r2SCAN ΔSCF on r2SCAN+rVV10 geometries run on bare a-InGaZnO4 surface, Cl atom (bonded to Ga of the surface) of reacted BCl3 (split into BCl2 (on O and Zn) and Cl (on Ga)), areal coverage of 0.86 per square nanometer (remark: not checked against measurements; one small patch, and a learned potential made the glass; other products may be lower) finished: Cl 2p3/2 XPS chemical shift referenced to the Cl atom bonded to B in the free BCl3 molecule = -2.12 eV, Cl 2p3/2 CLS in the initial-state approximation, relative to Cl bonded to B in isolated BCl3 molecules = -0.56 eV, final-state contribution to the Cl 2p3/2 core-level shift relative to Cl bonded to B in gas-phase BCl3 = -1.56 eV
rev-vdW-DF2//r2SCAN+rVV10 run on acetylacetone (enol) adsorbed on amorphous SiO2 with 2.1 OSiMe3 and 2.1 OH per nm², coverage 0.69 per nm², intact (remark: not checked against measurements; one small patch, and a learned potential made the glass; the surface is metastable, as it has a lower form; at best metastable, as a reacted form is lower in r2SCAN+rVV10) finished: adsorption energy, defined as E(adsorbate/surface) − E(surface) − E(free adsorbate) = -0.66 eV